Computed values

Li<sub>5</sub>In<sub>4</sub> (P-3m1, no. 164), r2SCAN structure by r2SCAN => ρ₀λ product along a (constant mean free path approximation) 24.6 ×10⁻¹⁶ Ω m², product of bulk resistivity and electron mean free path for current along c, with constant mean free path 24.1 ×10⁻¹⁶ Ω m², constant-mean-free-path ρλ (harmonic mean over the three principal axes) 24.4 ×10⁻¹⁶ Ω m²